Simulation summary

When the gamma-MoC(11-20) surface (space group P-6m2, #187) (d_slab = 8.8 Å) is calculated with DFT-PBE, the specific surface energy is 3.35 J m⁻².
We ran MACE-MPA-0 (machine-learned potential) on the InCo2Sb(100) surface (space group C2/m, #12) (d_slab = 6.0 Å) and found that its specific surface energy is 1.10 J m⁻².
We ran DFT-PBE on the PdPtSi2(010) surface (space group Pmc21, #26) (d_slab = 18.3 Å) and found that its specific surface energy is 1.87 J m⁻².
When the ordered MoAs0.5P0.5(100) surface (space group Pmn21, #31) (d_slab = 4.9 Å) is calculated with DFT-PBEsol, the specific surface energy is 1.99 J m⁻².
When the (100) surface of TaWO4 (space group Cmmm) (3.5 Å film) is calculated with DFT-PBE (remark: doubtful: it includes the strain energy of another functional's geometry), the specific surface energy is 1.29 J m⁻².
We ran DFT-PBE on the BiGa(100) surface (space group P4/nmm, #129) (d_slab = 7.0 Å) and found that its specific surface energy is 0.40 J m⁻².
When the ordered AlP0.2As0.8(11-20) surface (space group R3m, #160) (d_slab = 6.0 Å) is calculated with PET-OMat-S (machine-learned potential), the specific surface energy is 0.77 J m⁻².
When the BiSb(11-20) surface (space group R3m, #160) (d_slab = 6.7 Å) is calculated with rSCAN (remark: doubtful: it includes the strain energy of another functional's geometry), the specific surface energy is 0.44 J m⁻².
When the t-ZrO2(100) surface (d_slab = 7.2 Å) is calculated with DFT (LDA), the specific surface energy is 1.43 J m⁻². In the lab, ZrO2 (tetragonal, P42/nmc) shows a mean surface energy of 0.9 J/m² (nanostructure, surface enthalpy, nanocrystalline samples, area from XRD crystallite size, oxide melt solution calorimetry).
When the (100) surface of Pt2Si (space group I4/mmm) (9.9 Å film) is calculated with optB86b-vdW, the specific surface energy is 1.88 J m⁻².
We ran DFT-PBEsol on the Pt2Mo-type Ni2V(001) surface (d_slab = 7.5 Å) and found that its specific surface energy is 3.05 J m⁻².
We ran DFT-PBEsol on the ordered Zr0.5Ti0.5O2(100) surface (space group Pmma, #51) (d_slab = 3.9 Å) and found that its specific surface energy is 0.70 J m⁻².